Simulation summary

NbZnGa in Amm2
functional: r2SCAN
⟨ε_2^inter⟩ (800–2500 nm): 37

Fe5Pt3 in Cmmm
functional: r2SCAN
Fe–Pt nearest-neighbor distance: 2.60 Å
shortest Fe–Fe distance: 2.66 Å

Sc2Cr4Ni3C3 in C2/c
functional: r2SCAN
mean net atomic charge of Sc from Bader analysis: 1.65 e
mean net atomic charge of Cr from Bader analysis: 0.96 e
mean net atomic charge of Ni from Bader analysis: -0.79 e
mean net atomic charge of C from Bader analysis: -1.58 e

NbZn2Ga in P4/mmm
functional: r2SCAN
average atomic basin volume of niobium from Bader analysis: 15.5 Å3
average atomic basin volume of zinc from Bader analysis: 14.2 Å3
average atomic basin volume of gallium from Bader analysis: 16.0 Å3